Computed values

Task: estimate the the RPA on formation and cohesion (on r²SCAN's orbitals) result for beta-tin monosulfide [Cmcm] (remark: from white Sn).
Answer: RPA energy of formation ΔE_f -0.53 eV atom⁻¹
As measured, SnS (Pnma) has a formation enthalpy of -100 kJ/mol (298 K).

Q: What does the RPA on formation and cohesion (on r²SCAN's orbitals) give for Al3 Sb1 Te3 [R3m]?
A: The RPA energy of formation ΔE_f is -0.51 eV atom⁻¹ and the RPA cohesive energy is 3.23 eV atom⁻¹.

Q: What does the RPA on formation and cohesion (on r²SCAN's orbitals) give for BaSi(PO4)2 [C2/m]?
A: The RPA energy of formation ΔE_f is -2.83 eV atom⁻¹ and the RPA cohesive energy is 5.55 eV atom⁻¹.

Task: estimate the the RPA on formation and cohesion (on r²SCAN's orbitals) result for L12 HfPt3 [Pm-3m].
Answer: RPA energy of formation ΔE_f -1.13 eV atom⁻¹ and RPA cohesive energy 6.90 eV atom⁻¹
Experiment gives HfPt3 (P63/mmc) a formation enthalpy of -513 kJ/mol (298 K).

Task: estimate the the RPA on formation and cohesion (on r²SCAN's orbitals) result for B6 C8 Mg3 [C2/c].
Answer: RPA energy of formation ΔE_f -0.19 eV atom⁻¹ and RPA cohesive energy 5.75 eV atom⁻¹

Q: What does the RPA on formation and cohesion (on r²SCAN's orbitals) give for SiO2 (silica) [I-42d]?
A: The RPA energy of formation ΔE_f is -3.04 eV atom⁻¹ and the RPA cohesive energy is 6.17 eV atom⁻¹.
When SiO2 (phase not stated) is measured, the formation enthalpy is -910.9 kJ/mol, or -3.147 eV/atom (298.15 K, solid). When SiO2 (quartz, P3121) is measured, the cohesive energy is 1851 kJ/mol (0 K).

Task: estimate the the RPA on formation and cohesion (on r²SCAN's orbitals) result for antiperovskite Mn3CuN [Pm-3m] (remark: from α-Mn).
Answer: RPA energy of formation ΔE_f -0.22 eV atom⁻¹

Task: estimate the the RPA on formation and cohesion (on r²SCAN's orbitals) result for CO2 [Pbcn].
Answer: RPA energy of formation ΔE_f -1.37 eV atom⁻¹ and RPA cohesive energy 5.37 eV atom⁻¹